First-principles data

SbPO₄ (No. 11), Sn_P defect, 1 out of 4 by r2SCAN+D3(BJ) (remark: doubtful: it includes the strain energy of another functional's geometry) → ΔE_sub 5.18 eV
(110)-oriented B2 ZrRu surface, film thickness 13.7 Å by DFT-PBE (remark: doubtful: it includes the strain energy of another functional's geometry) → surface energy per unit area 2.07 J/m^2